{"compound": "Cs2HgNiBr6", "space_group": "P-6m2", "method": "r²SCAN", "magnetization M [Bohr magnetons per atom]": 0.00}
{"compound": "Ba3N2", "space_group": "P-3m1", "method": "r²SCAN", "D_calc [g/cm^3]": 4.75, "cohesive energy per atom [eV/atom]": 3.68, "total DOS at the Fermi energy [per eV per atom]": 0.519, "experiment": "Ba3N2 (phase not stated): density = 4.78 g/cm³ (298 K)"}
{"compound": "tetragonal CaBeSiO4", "space_group": "No. 82", "method": "HSE06", "theoretical smallest direct gap [eV]": 7.45, "D_calc [g/cm^3]": 2.90, "energy above the convex hull of competing phases [meV per atom]": 16}
{"compound": "trigonal Pt3VO8", "space_group": "No. 164", "method": "r²SCAN", "formation energy per atom [eV/atom]": -0.99}